Calculated properties

harmonic transition-state theory on optB88-vdW//rev-vdW-DF2 gives the elementary step CHCHCHC* + * → CCHCHC* + H* on W(110) (remark: the same calculation in rev-vdW-DF2 missed its lab check on barriers) a log₁₀ of the forward rate constant kf (s⁻¹) at 200 °C of 7.2, a log₁₀ of the forward rate constant kf (s⁻¹) at 300 °C of 8.3, a log₁₀ of the forward rate constant kf (s⁻¹) at 400 °C of 9.0 and a log10 of the site-normalized backward rate constant in s⁻¹ at unit coverages, 300 °C of 4.5.
RPBE predicts that Rh on Ta's site in theta-TaN (space group P-6m2) (remark: not checked against measurements) has a trace of the relaxation volume tensor of 0.7 Å3, a dE_f/dε for biaxial strain in the (001) plane, tension positive of -49 meV/% and a formation energy change per unit tensile strain under [100] uniaxial stress of -17 meV/%.
ωB97M-V//ωB97X-D3(BJ) gives the gas-phase ion-pair formation e⁻ + MoO(NMe2) → MoO⁺ + NMe2⁻ + e⁻ (remark: not checked against measurements; a ground state's spin is unsure) a thermochemical reaction threshold ΔE(0 K) of 10.63 eV.
DFT-HSE06 predicts that the tetragonal P42/nmc phase of HfO2 with Y on 6.25% of the cation sublattice, 1.56% of O sites vacant for charge compensation and a further 1.56% vacant without compensation (fully relaxed, single Hf30Y2O62 SQS) (remark: not checked against measurements; the tetragonal cell is distorted, and is tetragonal only on average) has a one third of the trace of the optical dielectric tensor of 4.51.
HISS predicts that an O interstitial defect in β-silicon nitride (spin-polarized, total moment 1 μB at charge state -1 and 0 μB at charge state -2) (remark: one charge is never the lowest (negative U); such values missed their lab check) has a vertical emission energy for recombination of a conduction band electron with the defect in charge state -1 of 1.47 eV, a vertical photoionization energy for electron emission from charge state -2 of 5.10 eV, a vertical emission energy for recombination of a valence band hole with the defect in charge state -2 of 1.53 eV and a vertical photoionisation energy for hole release from charge state -1 of 5.15 eV.
rev-vdW-DF2 predicts that the elementary step CH2OH* + * → CHOH* + H* on Co(0001) (remark: this method missed its lab check) has a reaction barrier measured from the adsorbed reactant of 0.42 eV.
DFT-r2SCAN predicts that a Ga atom (bonded to 5 O; 3.85 Å from the defect) at an O vacancy holding two H (charge +2; as one H on metal and a hydroxyl; the missing O was bonded to 2 Ga and 2 Zn; nearest metals Ga at 1.8 Å, Zn at 2.6 Å, Zn at 2.9 Å, Ga at 3.0 Å and Zn at 3.1 Å) in amorphous Ga-Zn oxide (Ga:Zn = 1:1) (remark: not checked against measurements; a learned potential made the glass; without the cell's charged background, about 0.2 eV higher per unit of positive charge; with the core hole its sign may differ) has a ΔEB(Ga 1s, initial state) with respect to the pristine-film Ga average of -0.20 eV and a Ga 1s BE shift (initial state only, same atom, defective minus pristine) of 0.04 eV.
PBE0-D3(BJ)/SMD//B3LYP-D4 with no outer waters gives the aqueous conversion of [Zr(C2H4NO2)(OH)3(H2O)] (distorted octahedral, singlet, ligand bound by 1 amine N and 1 carboxyl O) to [Zr(C2H5NO2)(OH)4(H2O)] (octahedral, singlet, ligand bound by 1 carboxyl O, protonated at amine N) (balanced by liquid water; ligand, in any protonation state: glycinate) (remark: not checked against measurements) a change in standard Gibbs free energy at 25 °C of 20.4 kJ mol⁻¹.
TASK on r2SCAN geometries predicts that β-Ga2O3 (C2/m) with F on 2.78% of the O sites (1.6×10²¹ cm⁻³) (periodic array of neutral dopants, site beside 3 Ga (1 of them tetrahedral), at the undoped r2SCAN lattice, site symmetry m, no spin-orbit coupling) (remark: the same calculation in HSE06 missed its lab check; another form is close in energy, and other methods may prefer it) has a calculated change in the gap between the host-like VBM and CBM on doping of -0.117 eV.
PBE0-D3(BJ)/SMD//B3LYP-D4 predicts that the Si–N bond-breaking reaction between HF2⁻ and a cluster mimicking silicon nitride (Si(NH2)3-NH2) under aqueous conditions (1 M etchant, 3 more waters treated explicitly, associative channel) (remark: this method missed its lab check; the change with temperature is unreliable; ωB97M-V's Si-N barriers are far below those from measured etch rates) has a log₁₀(k_TST/s⁻¹) per bond (80 °C, [etchant] = 1 M) of 6.1.
RPBE predicts that Cl substituting for W in an off-center position in Al5W (space group P6_322, #182) (remark: not checked against measurements) has a formation energy relative to the most stable Cl site in the extreme Al-rich limit, where a native defect has zero formation energy of 0.00 eV, a formation energy relative to the most stable Cl site in the extreme W-rich limit, where a native defect has zero formation energy of 1.72 eV and a defect formation energy relative to the lowest-energy Cl site, with chemical potentials halfway between their extremes of 0.28 eV.
DFT-HSE06 gives a defect pair of C-site P and a C vacancy in 4H-silicon carbide (4H polytype, charge 0, spin 1/2, on the hexagonal site of C and the quasi-cubic site of C, about Cs symmetry, nucleus: C with 4 Si at 1.88 to 1.92 Å, 1.92 Å from the atom with the most spin, mean of 2 alike) (remark: this charge is never the stable one) a carbon-13 contact hyperfine coupling of 34.1 MHz, a ¹³C anisotropic hyperfine parameter b (A∥ = a + 2b) of 7.26 MHz, a spin density integrated over the atom's Voronoi cell of 0.073 electrons, a s contribution to the site's PAW-sphere spin magnetisation of 0.006 electrons and a local p-channel spin population (PAW-sphere projection) of 0.038 electrons.
DFT-r2SCAN gives an O atom (bonded to 2 In and 2 Zn at 1.94 to 2.14 Å) in In-Zn-O in the amorphous phase (In:Zn at. ratio 1:1) (non-defective cell, melt-quench realization 1) (remark: such values missed their lab check; a learned potential made the glass) a ¹⁷O quadrupole coupling constant (C_Q) of 2.80 MHz and a quadrupolar asymmetry of 0.42.
PBEsol at r2SCAN's lattice predicts that B on Be's site next to interstitial H in wurtzite BeO (space group P63mc) (charge -2, C1 symmetry, local vibrational mode: the 3rd highest of 3, a bend or wag of H across its bond to B) has a harmonic wavenumber of 1100 cm⁻¹.
a collision-limit estimate on ωB97M(2)//PBE0-D3(BJ) predicts that the gas-phase reaction GaBr3(AsH3) → GaBr3 + AsH3 (remark: not checked against measurements) has an upper bound on log10(k∞/s⁻¹) at 200 °C of 11.7 and an upper bound on log10(k∞/s⁻¹) at 300 °C of 12.7.
DFT-HSE06 gives Ge-site F in zinc blende GeSi (space group F-43m, #216) a nearest-neighbor F-Si distance (charge state +1) of 1.66 Å, a magnitude of the F displacement from its lattice site for defect charge +1 of 0.90 Å, a nearest-neighbor F-Si distance (charge state 0) of 1.65 Å, a magnitude of the F displacement from its lattice site for defect charge 0 of 1.01 Å, a nearest-neighbor F-Si distance (charge state -1) of 1.67 Å and a magnitude of the F displacement from its lattice site for defect charge -1 of 1.27 Å.
r2SCAN-D4/SMD//B3LYP-D4 with no outer waters predicts that the aqueous conversion of [Fe(C3H5NO2S)(H2O)3]⁺ (octahedral, sextet, ligand bound by 1 amine N, 1 carboxyl O and 1 thiol S) to [Fe(C3H5NO2S)(H2O)4]⁺ (octahedral, sextet, ligand bound by 1 amine N and 1 thiol S) (balanced by liquid water; ligand, in any protonation state: L-cysteinate) (remark: not checked against measurements; a ligand is largely a radical, so the oxidation state is only formal) has a change in standard Gibbs free energy at 25 °C of 24.1 kJ mol⁻¹.
DFT-r2SCAN gives an O atom (bonded to 1 Ga and 3 Zn; 2.98 Å from the defect) at an O vacancy holding two H (charge 0; as two H on metals; the missing O was bonded to 3 In and 1 Zn; nearest metals Zn at 1.9 Å, In at 2.2 Å, In at 2.2 Å, In at 2.3 Å and Zn at 3.0 Å) in amorphous InGaZnO4 (remark: not checked against measurements; a learned potential made the glass; with the core hole its sign may differ) a ΔEB(O 1s, initial state) with respect to the pristine-film O average of 0.87 eV and an O 1s BE shift (initial state only, same atom, defective minus pristine) of 0.09 eV.
DFT-r2SCAN predicts that In-site Si in CuAu-I ordered InGaAs2 (In and Ga in alternate (001) planes (the real alloy is mostly random), charge +1, atom: As with 1 Si at 2.41 Å, 2 Ga at 2.55 Å and 1 In at 2.67 Å, 2.4 Å from the defect) has a ground-state Bader charge of As of -0.74 e and a Bader charge difference Δq of As (defective minus pristine crystal) of -0.05 e.
rev-vdW-DF2 gives the elementary step CH2CH* + * → CH2* + CH* on Ru(10-15) (remark: not checked against measurements) a reaction energy with each species adsorbed separately of -0.39 eV.
r2SCAN ΔSCF on r2SCAN+rVV10 geometries gives a Si atom (bonded to 2 N and 2 C) of intact adsorbed SiMe2(NMe2)2 on bare AlN(10-10) (coverage 1.08 per nm²) (remark: not checked against measurements; at best metastable, as a reacted form is lower) a Si 2p3/2 core-level shift (CLS) referenced to Si with 2 N and 2 C bonded neighbours in an isolated SiMe2(NMe2)2 molecule of 1.60 eV, an initial-state part of the Si 2p3/2 shift (relative to Si bonded to 2 N and 2 C in gaseous SiMe2(NMe2)2) of 2.76 eV and a final-state (screening) part of the Si 2p3/2 shift (relative to Si bonded to 2 N and 2 C in gaseous SiMe2(NMe2)2) of -1.16 eV.
PBE0-D3(BJ)/SMD//B3LYP-D4 predicts that H3PO4-assisted hydrolysis of the Si–O bond in Si(CH3)(OH)2-OSi(OH)3 (a low-k organosilicate cluster model) in aqueous solution (direct mechanism with no adduct intermediate, 3 additional explicit waters, etchant concentration 1 mol/L) (remark: this method missed its lab check; the change with temperature is unreliable) has a log₁₀(k_TST/s⁻¹) per bond (80 °C, [etchant] = 1 M) of -1.0 and a log₁₀(k_TST/s⁻¹) per bond (160 °C, [etchant] = 1 M) of -0.7.
DFT-r2SCAN predicts that the Σ5 (210)[001] symmetric tilt grain boundary in C11b MoSi2 (remark: not checked against measurements) has a separation work of 3.30 J/m².
r2SCAN+rVV10 gives a surface O atom (bonded to H and 2 Hf; donating an H bond to S; 0.1 Å above the adsorbate-free surface's top heavy atom) beside reacted H2S (split into SH (on Hf) and H (on O)) on clean m-HfO2(001) (at a coverage of 0.95/nm²) (remark: the surface is metastable, as it has a lower form; other products may be lower) a bonded O–H distance of 0.97 Å, an O-Hf bond length (min) of 2.07 Å, a maximum O–Hf bond length of 2.17 Å and a H-bond distance between its own H and the accepting S atom of 2.47 Å.
r2SCAN+rVV10//rev-vdW-DF2 gives the sublimation 1/4 Zn4(C5H9O)4(Et)4(s) → ZnC7H14O(g) (C5H9O has SMILES [O-]C1CCCC1) (molecular solid, space group P21, 2 formula units in the primitive cell) (remark: the same calculation in rev-vdW-DF2 missed its lab check on differences between like compounds) an energy of sublimation in the static-lattice approximation of 186.4 kJ mol⁻¹ and a sublimation enthalpy at 298 K from the static energy with a −2RT correction of 181.5 kJ mol⁻¹.
optB88-vdW//rev-vdW-DF2 gives an adlayer of dmbd on Ru/Si-terminated CsCl-type RuSi(110) (0.97 nm² cell, dmbd: 2,3-dimethylbutadiene) (remark: not checked against measurements) a coverage-averaged adsorption energy at 1.0/nm², per adsorbate, negative when stable of -1.41 eV, a coverage-averaged adsorption energy at 2.1/nm², per adsorbate, negative when stable of -1.13 eV and a coverage-averaged adsorption energy at 3.1/nm², per adsorbate, negative when stable of -0.78 eV.
DFT-HSE06 gives oxygen vacancy with incorporated sulfur near the interface of amorphous SiO2 on amorphous InGaZnO4, model 2 (within non-crystalline InGaZnO4, 6.6 Å from interface no. 1) (remark: one site in one model; shallow levels aren't counted) a stable charge state at the VBM of amorphous InGaZnO4 of 2 e and a stable charge state at the CBM of amorphous InGaZnO4 of 0.00 e.
scalar-relativistic LDA predicts that a pair of neutral Pt and Bi atoms in vacuum (lowest state found, referenced to the free atoms) (remark: not checked against measurements) has an E_int at R = 0.45 Å of 8337.5 eV, an E_int at R = 0.5 Å of 5811.6 eV, an E_int at R = 0.6 Å of 3069.1 eV, an E_int at R = 0.7 Å of 1740.5 eV, an E_int at R = 0.8 Å of 1026.7 eV and an E_int at R = 0.9 Å of 626.3 eV.
PBEsol on r2SCAN+rVV10 geometries gives Sc in place of Al paired with O in place of N at the 180° domain wall on (10-10) in wurtzite AlN (the zigzag inversion boundary IDB*, charge +1, defect at (0.333, 0.667, 0) and (-0.333, 0.333, 0) of the non-polar parent's cell, one defect per 93 Å² of wall, wall moving held flat) (remark: not checked against measurements; uncorrected for its images' field, which can attract the wall) a highest overall energy barrier for domain-wall motion past the defect in the easier direction of 3.074 eV and an overall DW propagation barrier across the defect site (harder direction) of 3.104 eV.
PBEsol + Boltzmann transport with electron-phonon scattering gives AuCu3-type YPt3 (remark: the same calculation in r2SCAN missed its lab check) a resistivity due to electron-phonon scattering at 295 K of 13.8 uOhm cm and a carrier mean free path of the electrons at 295 K, as the ρλ product over the electron-phonon resistivity of 7.53 nm.
rev-vdW-DF2 gives the reaction chain-C6* → CCCCC* + C* on Ni-terminated δ-Ni2Si(100) (axes b < a < c) (chain-C6: a chain of bare carbon atoms) (remark: not checked against measurements) a reaction energy with each species adsorbed separately of 0.96 eV.
DFT-r2SCAN predicts that a near-interface V_As at the cation-terminated In0.5Ga0.5As(001)/Al2O3 interface (site bound to 2 Ga and 2 In in In0.5Ga0.5As, 4.8 Å from interface 2, where its lower cation-terminated (001) face meets Al2O3) (remark: one site in one model; includes a wider rearrangement of the stack; the same calculation in HSE06 missed its lab check) has an effective correlation energy U_eff at charge state -1 of 0.61 eV.